First-principles data

Crystal; Symmetry; Case; Method; Remark; ρ₀λ product along a (constant mean free path approximation) [×10⁻¹⁶ Ω m²]; ρλ along the c axis at constant λ [×10⁻¹⁶ Ω m²]; Resistivity-mean free path product ρλ in the constant-λ approximation (from the orientationally averaged conductivity) [×10⁻¹⁶ Ω m²]
AsLa5Pb3; P63/mcm; r2SCAN structure; hybrid DFT (HSE06); "its Fermi surface is small, so slight doping could change this greatly; this method found a gap on its coarse mesh, which may be false"; 451; 299; 385
GeNb3S6; P63/mcm; r2SCAN structure; LAK; -; 24.4; 320; 35.2